Relaxed structures from a DFT study of CH2CHCO adsorbed on Ni(111)

They can include metastable forms and reference structures, such as a clean host or a free molecule. Learned potentials proposed many of the starting structures, and made any amorphous part.

A slab (C3H3Ni64O, net moment 38.4 μB), relaxed in rev-vdW-DF2 with the first 32 atoms held:
71
Lattice="9.8909 0 0 -4.9455 8.5658 0 0 0 22.5" pbc="T T F"
Ni 0 0 6
Ni 2.473 0 6
Ni 4.946 0 6
Ni 7.418 0 6
Ni -1.236 2.141 6
Ni 1.236 2.141 6
Ni 3.709 2.141 6
Ni 6.182 2.141 6
Ni -2.473 4.283 6
Ni 0 4.283 6
Ni 2.473 4.283 6
Ni 4.946 4.283 6
Ni -3.709 6.424 6
Ni -1.236 6.424 6
Ni 1.236 6.424 6
Ni 3.709 6.424 6
Ni 0 1.428 8.019
Ni 2.473 1.428 8.019
Ni 4.946 1.428 8.019
Ni 7.418 1.428 8.019
Ni -1.236 3.569 8.019
Ni 1.236 3.569 8.019
Ni 3.709 3.569 8.019
Ni 6.182 3.569 8.019
Ni -2.473 5.71 8.019
Ni 0 5.71 8.019
Ni 2.473 5.71 8.019
Ni 4.946 5.71 8.019
Ni -3.709 7.852 8.019
Ni -1.236 7.852 8.019
Ni 1.236 7.852 8.019
Ni 3.709 7.852 8.019
Ni 1.246 0.71 10.038
Ni 3.715 0.71 10.039
Ni 6.174 0.702 10.041
Ni 8.657 0.71 10.025
Ni 0.018 2.839 10.047
Ni 2.473 2.846 10.034
Ni 4.942 2.843 10.038
Ni 7.424 2.845 10.026
Ni -1.23 5.005 10.05
Ni 1.235 4.996 10.018
Ni 3.717 4.994 10.02
Ni 6.194 4.99 10.019
Ni -2.455 7.138 10.047
Ni 0 7.143 10.041
Ni 2.475 7.138 10.026
Ni 4.958 7.138 10.021
Ni 7.41 0.001 12.028
Ni -1.225 2.129 12.028
Ni 6.196 2.134 12.025
Ni 0.02 4.25 12.014
Ni 2.478 4.327 11.998
Ni 4.963 4.299 12.014
Ni 7.417 4.252 12.02
Ni 1.271 6.42 12.012
Ni 3.716 6.43 12.024
Ni 6.156 6.397 12.004
Ni 4.917 8.557 12.012
Ni 4.936 0.02 12.129
Ni 1.27 2.138 12.124
Ni 3.718 2.212 12.06
Ni -1.209 6.346 12.11
Ni -2.515 8.539 12.075
C -1.168 8.052 13.569
C 2.641 1.733 13.783
H 3.63 2.276 13.902
O -0.969 6.856 13.995
C 2.7 0.315 14.059
H 1.868 2.293 14.333
H -2.963 8.42 14.746

A slab (C3H3Ni64O, net moment 38.5 μB), relaxed in rev-vdW-DF2 with the first 32 atoms held:
71
Lattice="9.8909 0 0 -4.9455 8.5658 0 0 0 22.5" pbc="T T F"
Ni 0 0 6
Ni 2.473 0 6
Ni 4.946 0 6
Ni 7.418 0 6
Ni -1.236 2.141 6
Ni 1.236 2.141 6
Ni 3.709 2.141 6
Ni 6.182 2.141 6
Ni -2.473 4.283 6
Ni 0 4.283 6
Ni 2.473 4.283 6
Ni 4.946 4.283 6
Ni -3.709 6.424 6
Ni -1.236 6.424 6
Ni 1.236 6.424 6
Ni 3.709 6.424 6
Ni 0 1.428 8.019
Ni 2.473 1.428 8.019
Ni 4.946 1.428 8.019
Ni 7.418 1.428 8.019
Ni -1.236 3.569 8.019
Ni 1.236 3.569 8.019
Ni 3.709 3.569 8.019
Ni 6.182 3.569 8.019
Ni -2.473 5.71 8.019
Ni 0 5.71 8.019
Ni 2.473 5.71 8.019
Ni 4.946 5.71 8.019
Ni -3.709 7.852 8.019
Ni -1.236 7.852 8.019
Ni 1.236 7.852 8.019
Ni 3.709 7.852 8.019
Ni 3.707 0.708 10.025
Ni 8.661 0.708 10.017
Ni 2.481 2.846 10.019
Ni 0.017 2.857 10.003
Ni 7.416 2.851 10.031
Ni -1.248 4.98 10.05
Ni 1.24 4.993 10.02
Ni 3.721 4.985 10.025
Ni 6.186 4.989 10.037
Ni -2.472 7.132 10.028
Ni 0.001 7.134 10.025
Ni 2.472 7.141 10.024
Ni 4.944 7.144 10.047
Ni 1.216 0.697 10.07
Ni 6.192 0.721 10.069
Ni 4.966 2.837 10.052
Ni 3.69 2.127 12.017
Ni -1.152 2.181 11.978
Ni 1.265 2.156 12.022
Ni 0.025 4.292 12.017
Ni 2.473 4.274 12.021
Ni 4.925 4.281 12.033
Ni -3.708 6.437 12.018
Ni -1.236 6.422 12.028
Ni 1.225 6.405 12.015
Ni 3.707 6.374 12.002
Ni -0.033 8.541 12.019
Ni 2.459 8.518 12.047
Ni -2.473 8.555 12.036
Ni -2.48 4.301 12.085
Ni 6.157 2.133 12.177
Ni 4.947 8.56 12.169
C 8.053 1.353 13.473
O 8.609 0.227 13.819
C 6.569 3.323 13.841
H 7.458 4.021 13.909
C 6.872 1.933 14.077
H 5.719 3.731 14.399
H 6.297 1.341 14.798

A slab (C3H3Ni64O, net moment 38 μB), relaxed in rev-vdW-DF2 with the first 32 atoms held:
71
Lattice="9.8909 0 0 -4.9455 8.5658 0 0 0 22.5" pbc="T T F"
Ni 0 0 6
Ni 2.473 0 6
Ni 4.946 0 6
Ni 7.418 0 6
Ni -1.236 2.141 6
Ni 1.236 2.141 6
Ni 3.709 2.141 6
Ni 6.182 2.141 6
Ni -2.473 4.283 6
Ni 0 4.283 6
Ni 2.473 4.283 6
Ni 4.946 4.283 6
Ni -3.709 6.424 6
Ni -1.236 6.424 6
Ni 1.236 6.424 6
Ni 3.709 6.424 6
Ni 0 1.428 8.019
Ni 2.473 1.428 8.019
Ni 4.946 1.428 8.019
Ni 7.418 1.428 8.019
Ni -1.236 3.569 8.019
Ni 1.236 3.569 8.019
Ni 3.709 3.569 8.019
Ni 6.182 3.569 8.019
Ni -2.473 5.71 8.019
Ni 0 5.71 8.019
Ni 2.473 5.71 8.019
Ni 4.946 5.71 8.019
Ni -3.709 7.852 8.019
Ni -1.236 7.852 8.019
Ni 1.236 7.852 8.019
Ni 3.709 7.852 8.019
Ni 1.243 0.715 10.023
Ni 3.728 0.703 10.04
Ni 4.951 2.846 10.024
Ni 0.003 2.86 10.024
Ni 2.479 2.853 10.027
Ni 7.423 2.852 10.025
Ni -1.23 5.01 10.041
Ni 1.244 5.006 10.033
Ni 3.711 4.996 10.025
Ni 6.188 4.997 10.025
Ni -2.461 7.137 10.033
Ni 0.005 7.128 10.042
Ni 2.474 7.142 10.035
Ni 4.952 7.141 10.024
Ni 6.18 0.695 10.063
Ni 8.642 0.707 10.052
Ni 0.025 0.007 12.016
Ni 2.449 0.021 12.013
Ni 3.712 2.145 12.02
Ni -1.219 2.166 12.02
Ni 1.241 2.152 12.026
Ni 6.178 2.167 12.011
Ni 0.016 4.285 12.012
Ni 2.48 4.28 12.027
Ni 4.948 4.276 12.025
Ni 7.416 4.279 12.016
Ni 3.744 6.401 12.01
Ni 6.172 6.419 12.017
Ni 7.48 0.029 12.12
Ni -1.288 6.414 12.14
Ni 1.271 6.416 12.099
Ni -0.044 8.528 12.129
C 1.11 7.614 13.575
O 2.128 8.255 14.009
C -1.144 6.615 14.104
C -0.245 7.75 14.073
H -0.698 5.642 14.351
H -2.102 6.788 14.606
H 4.474 0.069 14.684

A slab (C3H3Ni64O, net moment 38.3 μB), relaxed in rev-vdW-DF2 with the first 32 atoms held:
71
Lattice="9.8909 0 0 -4.9455 8.5658 0 0 0 22.5" pbc="T T F"
Ni 0 0 6
Ni 2.473 0 6
Ni 4.946 0 6
Ni 7.418 0 6
Ni -1.236 2.141 6
Ni 1.236 2.141 6
Ni 3.709 2.141 6
Ni 6.182 2.141 6
Ni -2.473 4.283 6
Ni 0 4.283 6
Ni 2.473 4.283 6
Ni 4.946 4.283 6
Ni -3.709 6.424 6
Ni -1.236 6.424 6
Ni 1.236 6.424 6
Ni 3.709 6.424 6
Ni 0 1.428 8.019
Ni 2.473 1.428 8.019
Ni 4.946 1.428 8.019
Ni 7.418 1.428 8.019
Ni -1.236 3.569 8.019
Ni 1.236 3.569 8.019
Ni 3.709 3.569 8.019
Ni 6.182 3.569 8.019
Ni -2.473 5.71 8.019
Ni 0 5.71 8.019
Ni 2.473 5.71 8.019
Ni 4.946 5.71 8.019
Ni -3.709 7.852 8.019
Ni -1.236 7.852 8.019
Ni 1.236 7.852 8.019
Ni 3.709 7.852 8.019
Ni 3.713 0.714 10.041
Ni 6.184 0.708 10.029
Ni 8.655 0.703 10.025
Ni 0.019 2.839 10.049
Ni 2.473 2.848 10.031
Ni 4.931 2.844 10.049
Ni 7.423 2.849 10.027
Ni -1.224 4.987 10.027
Ni 1.234 4.997 10.008
Ni 3.726 5.001 10.002
Ni 6.191 4.992 10.023
Ni -2.465 7.142 10.026
Ni 4.952 7.141 10.02
Ni 1.241 0.728 10.053
Ni 0.015 7.126 10.059
Ni 2.458 7.12 10.067
Ni 7.42 0.002 12.032
Ni 6.182 2.136 12.028
Ni 8.63 2.119 12.017
Ni 0.007 4.246 12.034
Ni 2.515 4.343 11.972
Ni 4.965 4.286 12.014
Ni 7.422 4.272 12.019
Ni -3.702 6.412 12.023
Ni -1.255 6.417 12.013
Ni 3.749 6.431 12.015
Ni -2.47 8.529 12.024
Ni 4.934 8.544 12.02
Ni 0.011 8.563 12.026
Ni 3.709 2.134 12.088
Ni 1.229 2.1 12.175
Ni 1.23 6.441 12.19
C 1.458 4.383 13.503
C 2.312 2.042 13.888
H 3.363 2.429 13.96
C 1.27 3.032 14.031
O 1.124 5.505 14.013
H 2.185 1.118 14.461
H 0.436 2.857 14.72

A slab (C3H3Ni64O, net moment 38 μB), relaxed in rev-vdW-DF2 with the first 32 atoms held:
71
Lattice="9.8909 0 0 -4.9455 8.5658 0 0 0 22.5" pbc="T T F"
Ni 0 0 6
Ni 2.473 0 6
Ni 4.946 0 6
Ni 7.418 0 6
Ni -1.236 2.141 6
Ni 1.236 2.141 6
Ni 3.709 2.141 6
Ni 6.182 2.141 6
Ni -2.473 4.283 6
Ni 0 4.283 6
Ni 2.473 4.283 6
Ni 4.946 4.283 6
Ni -3.709 6.424 6
Ni -1.236 6.424 6
Ni 1.236 6.424 6
Ni 3.709 6.424 6
Ni 0 1.428 8.019
Ni 2.473 1.428 8.019
Ni 4.946 1.428 8.019
Ni 7.418 1.428 8.019
Ni -1.236 3.569 8.019
Ni 1.236 3.569 8.019
Ni 3.709 3.569 8.019
Ni 6.182 3.569 8.019
Ni -2.473 5.71 8.019
Ni 0 5.71 8.019
Ni 2.473 5.71 8.019
Ni 4.946 5.71 8.019
Ni -3.709 7.852 8.019
Ni -1.236 7.852 8.019
Ni 1.236 7.852 8.019
Ni 3.709 7.852 8.019
Ni 1.233 0.71 10.035
Ni 3.715 0.713 10.02
Ni 6.191 0.716 10.021
Ni 8.66 0.716 10.038
Ni 2.465 2.849 10.039
Ni 0.004 2.853 10.039
Ni 4.949 2.861 10.018
Ni 7.429 2.863 10.046
Ni -1.229 4.984 10.043
Ni 1.227 4.985 10.042
Ni 3.707 4.999 10.026
Ni -2.47 7.128 10.018
Ni 0.005 7.13 10.027
Ni 2.474 7.134 10.026
Ni 4.944 7.155 10.047
Ni 6.195 4.99 10.05
Ni 3.736 2.136 12.016
Ni 6.148 2.125 12.002
Ni 2.477 4.286 12.027
Ni 4.918 4.288 12.019
Ni -1.219 6.441 12.011
Ni 1.238 6.404 12.028
Ni 3.707 6.432 12.028
Ni 6.166 6.449 12.013
Ni -2.424 8.535 11.998
Ni 2.454 8.538 12.014
Ni 0.014 8.557 12.026
Ni 0.02 0.021 12.132
Ni 1.308 2.101 12.061
Ni 8.613 2.108 12.074
Ni 0.02 4.249 12.132
Ni 7.362 4.338 12.111
C -1.015 3.498 13.568
C 0.352 1.385 13.781
H 1.317 1.972 13.895
O -1.951 4.272 13.99
C -0.844 2.149 14.057
H 0.452 0.439 14.337
H 8.286 1.76 14.743
